Simulation summary

## TiTaRu4 (F-43m)
GGA-PBE results
formation energy: -0.10 eV atom⁻¹

## ZrSiC2 (P6_3mc)
r²SCAN results
remark: doubtful: it includes the strain energy of another functional's geometry
formation energy: -0.14 eV atom⁻¹

## InGa4AlN6 (Cm)
GGA-PBE results
formation energy: -0.44 eV atom⁻¹

## InBN2 (P-6m2)
rev-vdW-DF2 results
formation energy: 1.05 eV atom⁻¹